Calculated properties

| crystal | space group | theory | result |
|---|---|---|---|
| Au2 Sc3 Y1 | Pmc2₁ | r2SCAN meta-GGA | formation energy -0.7 eV per atom |
| In3 Ir1 Sc3 Sn2 | P6̄2m | r2SCAN meta-GGA | quadrupole coupling size (In) 284 MHz; highest NQR line (In) 47.2 MHz; field gradient Vzz (Sn) -11.2 ×10²¹ V/m²; field gradient's asymmetry (Sn) 0.00 |